| crystal | space group | case | method | remark | result |
|---|---|---|---|---|---|
| anatase TiO2 | I41/amd | N on O's site, net spin 0 μB at charge +1 and 1 μB at charge 0, in a metastable form at charge +1 | r2SCAN + one-dimensional multiphonon theory with HSE06 coupling | one charge is never the lowest (negative U); a lower electronic state was found; other routes probably dominate; such values missed their lab check badly, and real capture can be far faster | electron trapping cross-section at 300 K, direct multiphonon mechanism, trap charge +1 before capture 3e-24 cm² |
| monoclinic hafnium oxide | #14 | pair made of Nb on the Hf site and a H interstitial defect (Nb_Hf–H_i), net spin 1 μB at charge -1 and 2 μB at charge -2, in a metastable form at charge -1 | HSE06 + one-dimensional multiphonon theory | the pair isn't bound at some charges; such values missed their lab check badly, and real capture can be far faster | electron trapping cross-section at 300 K, direct multiphonon mechanism, trap charge -1 before capture 5.1e-17 cm²; electron trapping cross-section at 150 K, direct multiphonon mechanism, trap charge -1 before capture 1.4e-17 cm²; electron trapping cross-section at 450 K, direct multiphonon mechanism, trap charge -1 before capture 8.2e-17 cm²; electron capture coefficient C_n at 300 K by direct multiphonon capture, initial charge state -1 4.7e-10 cm³/s; E_a of the electron capture cross section around 300 K, defect initially in charge state -1 0.04 eV |